## gas-phase reaction PtO → Pt + O
r²SCAN-D4//PBE0-D3(BJ) results
remark: not checked against measurements; spin-orbit coupling is treated only roughly; a ground state's spin is unsure
molar enthalpy of reaction at 298 K: 415.1 kJ mol⁻¹

## Ta(HN(CH3)2)(N(CH3)2)4(NH) adsorbed on N-terminated ε-TaN(10-11)
optB88-vdW//rev-vdW-DF2 results
remark: the same calculation in rev-vdW-DF2 missed its lab check
formation energy taking Ta(s), CH4(g), NH3(g) and H2(g) as the reference states: 4.35 eV

## O vacancy close to the Si(001)/Si2N2O interface, 2.3 Å into the amorphous Si2N2O from interface 2, at a site bonded to 2 Si
TASK results
remark: one site in one model; one charge is only metastable; includes a wider rearrangement of the stack; the same calculation in HSE06 missed its lab check
Fermi energy relative to the Si VBM at which charge states +2 and +1 are equally stable: -0.19 eV
Fermi energy relative to the Si VBM at which charge states +2 and 0 are equally stable: -0.83 eV
Fermi energy relative to the Si VBM at which charge states +1 and 0 are equally stable: -1.47 eV

## polar orthorhombic (Pca21) HfO2 with Ba on 3.12% of the cation sites and compensating vacancies on 1.56% of the O sites, (001) film at 0% biaxial strain, one quasi-random Hf31BaO63 cell, lowest unconstrained path found for polarization reversal in 32 formula units
HSE06 on r²SCAN+rVV10 geometries results
remark: not checked against measurements
ferroelectric switching barrier: 39.0 meV per formula unit

## amorphous InGaZnO4 quenched at 270 K/ps, O atom (bonded to 1 Ga and 3 Zn; to 1 In and 3 Zn without the defect; 2.50 Å from the defect) at an O vacancy (charge 0; the missing O was bonded to 2 In and 1 Ga; nearest metals Ga at 1.1 Å, In at 2.0 Å, In at 3.0 Å, Zn at 3.2 Å and In at 3.6 Å)
LAK on r²SCAN geometries results
remark: such values missed their lab check; a learned potential made the glass; includes a lasting rearrangement of the glass
nuclear quadrupole coupling constant C_Q of ¹⁷O: 1.56 MHz

## ZrRuAs in P-62m, r2SCAN structure
HSE06 + Boltzmann transport with a constant relaxation time results
remark: the same calculation in r2SCAN missed its lab check on Hall coefficients for a constant mean free path; so anisotropic that a polycrystal's value can lie far from the mean
normal Hall coefficient at 295 K (low field along a, negative for n-type conduction): 1.40 ×10⁻¹⁰ m³/C
ordinary Hall coefficient R_0 in the low-field limit (T = 295 K, H ∥ c, negative for electrons): 17.2 ×10⁻¹⁰ m³/C
ordinary ⟨R_H⟩ (295 K, B → 0, orientation average): 6.67 ×10⁻¹⁰ m³/C

## gaseous SnBrI3, name: bromotriiodotin
B2GP-PLYP-D3(BJ)//ωB97X-D3(BJ) results
remark: not checked against measurements; probably a little low, as the bonds to iodine come out too short
EA_v: 1.77 eV
vertical electron detachment energy of the anion: 3.09 eV

## (101) face of alpha-cristobalite SiO2 with 2.4 O-bound trimethylsilyl groups and 2.4 OH groups per square nanometre, C atom (bonded to 3 H and Ga; one of 3 alike) of intact adsorbed GaMe3, coverage 0.61 per nm²
r²SCAN ΔSCF on r²SCAN+rVV10 geometries results
remark: not checked against measurements; one of several forms of this termination
ΔE_B(C 1s) relative to gas-phase TMGa (C bound to 3 H and Ga): -1.49 eV
initial-state part of the C 1s shift (relative to C bonded to 3 H and Ga in gaseous GaMe3): -0.61 eV
final-state (screening) part of the C 1s shift (relative to C bonded to 3 H and Ga in gaseous GaMe3): -0.88 eV

## gaseous ScCl(NHMe), name: chloro(methylamido)scandium
ωB97M-V//ωB97X-D3(BJ) results
remark: not checked against measurements
adiabatic electron affinity: 1.03 eV

## IrAl in Pm-3m, no. 221, P(i) diffusion, under 1 bar each of PH3 and H2, as if the solution stayed dilute and no compound formed
r²SCAN + harmonic transition-state theory results
remark: not checked against measurements; the real crystal is probably full of vacancies, unlike this ideal one; the small cell strains the interstitial, raising its energy; the small cell strains the saddle, raising its energy
base-10 logarithm of the permeability in atoms per meter per second at 100 °C: -79.0
base-10 logarithm of the permeability in atoms per meter per second at 400 °C: -33.4
base-10 logarithm of the permeability in atoms per meter per second at 800 °C: -12.2

## wet-etch step in which aqueous H3PO4 breaks the Si-O bond of the arsenic-doped oxide model SiF3-OAs(OH)2, 3 further explicit waters, etchant at 1 mol/L, an alternative to the lowest path found, associative path
ωB97M-V/SMD//B3LYP-D4 results
remark: this method missed its lab check
ΔG‡(25 °C, largest rise from reactants or any earlier minimum): 65.0 kJ mol⁻¹

## w-Al0.667Sc0.333N with a 180° domain wall on (11-20), the armchair inversion boundary, one random arrangement of 240 sites
r²SCAN on r²SCAN+rVV10 geometries results
remark: not checked against measurements
wall energy: 216 mJ/m²
average barrier to domain-wall displacement by one step with the wall constrained to stay planar: 159 mJ/m²

## clean Co(0001), reaction Ru(EtCp)2 → C14H17Ru* + H* (by C-H scission; Ru(EtCp)2 = bis(ethylcyclopentadienyl)ruthenium) at a full inhibitor layer of ethanol (bound by EtOH → C2H5O* + ½ H2; 5.4 per nm²), less one molecule per cell,, 1.47 nm² cell
optB88-vdW//r²SCAN+rVV10 results
remark: not checked against measurements; an unconfirmed saddle; the reference layer relaxed to a lower form
apparent activation energy relative to the separated reactants: 0.70 eV
activation barrier relative to the adsorbed state: 1.47 eV
ΔE_TS = E_TS(with inhibitor) − E_TS(without inhibitor), best site on each surface: 1.14 eV

## Cr (single atom) / free-standing pristine 1L 1H-MoTe2
rev-vdW-DF2 on r²SCAN+rVV10 geometries results
remark: the same calculation in r2SCAN+rVV10 missed its lab check; the top is a crossing of two electronic states
E_TS − E_free atom for penetration through the sheet: 0.16 eV

## surface reaction SiF4_ads → SiF3_ads + F_ads on NiSi(111), Ni/Si termination
optB88-vdW//rev-vdW-DF2 results
remark: not checked against measurements
Δ_rE for separately adsorbed species: -1.06 eV

## diffusion of the Si self-interstitial in bulk NiSi2
r2SCAN meta-GGA results
remark: this method missed its lab check; the defect's lowest form includes an antisite, and might come apart
migration energy barrier: 1.13 eV